r2SCAN molecular dynamics predicts that the recoil ejection of SiBr from the surface of surface obtained by adding 1.7 HBr units per nm² to clean Si(100) with p(2×2) dimer buckling (1.18 nm² cell, 0 K, one simulation of a 18.89 eV kick along the outward normal to the whole SiBr unit, which is anchored by 3 Si-Si bonds and whose Si sits 2.08 Å below the top atom) has a magnetic moment within the SiBr's atomic spheres (at 72.46 fs) of 0.00 μB, a magnetic moment within the SiBr's atomic spheres (at 84.42 fs) of 0.13 μB, a magnetic moment within the SiBr's atomic spheres (at 96.98 fs) of 0.15 μB, a magnetic moment within the SiBr's atomic spheres (at 110.08 fs) of 0.16 μB and a magnetic moment within the SiBr's atomic spheres (at 123.28 fs) of 0.17 μB.